DFT results

When Ba2SbI [No. 166] is calculated with DFT (r2SCAN), the bulk modulus is 22 GPa.
We ran r²SCAN+U on CuFeSc2O5 [No. 187] and found that its bulk modulus is 174 GPa.
We ran r²SCAN+rVV10 on CsAgMoS4 [No. 82] and found that its bulk modulus is 20 GPa.
When Ni3Se4 [Fd-3m] is calculated with DFT (r2SCAN), the bulk modulus is 88 GPa.
When MnFe4IrGa2 [No. 25] is calculated with DFT (r2SCAN), the bulk modulus is 155 GPa.
When Mn2Ir [No. 141] is calculated with DFT (r2SCAN), the bulk modulus is 161 GPa.
We ran DFT (r2SCAN) on Mg2Au [No. 62] (no spin) and found that its bulk modulus is 63 GPa.
When Li2Mn2GeO5 [No. 4] is calculated with DFT (r2SCAN), the bulk modulus is 86 GPa.
We ran r²SCAN+U+rVV10 on CuCoVO4 [No. 63] and found that its bulk modulus is 142 GPa.
We ran r²SCAN+U on Sr7Cu4Tc6O21 [No. 2] and found that its bulk modulus is 159 GPa.
When NaVO(AsO4) [No. 14] is calculated with r²SCAN+U, the bulk modulus is 88 GPa.
We ran r²SCAN+rVV10 on Pd2CdPb [No. 225] and found that its bulk modulus is 119 GPa.
When Mg2Al4ZrSiN8 [No. 1] is calculated with DFT (r2SCAN), the bulk modulus is 182 GPa.
When cesium hydride (CsH) [No. 221] is calculated with r²SCAN+rVV10, the bulk modulus is 16 GPa. Experiment gives it a bulk modulus of 14.2 GPa (8-coordinate, high-pressure phase).
We ran DFT (r2SCAN) on Y3ZrP4 [No. 166] and found that its bulk modulus is 102 GPa.
We ran DFT (r2SCAN) on Nb5Al2C3 [R-3m] and found that its bulk modulus is 201 GPa.